| Formula | Space group | Functional | Remark | Magnetic moment per atom [μB per atom] |
|---|---|---|---|---|
| Ru₄Ta₃O₁₄ | P4₂/mnm | DFT-r2SCAN | - | 0.0 |
| CaSb₂O₄ | P4₂/mbc | DFT-r2SCAN | - | 0.0 |
| Mo₂₄Se₃₁ | R3 | DFT-r2SCAN | - | 0.0 |
| Ag₈Ru₈O₂₇ | Pm | DFT-r2SCAN | - | 0.0 |
| La2RhZn | P21/m | DFT-r2SCAN | - | 0.0 |
| BiGaO3 | Ia-3 | DFT-r2SCAN | - | 0.0 |
| Ca₂Mg₄P₃Cl₃ | P3̄ | DFT-HSE06 | - | 0.0 |
| CdZn2MnN16H32Cl8 | P2/m | r2SCAN+rVV10 | the magnetic order is undecided | 0.1 |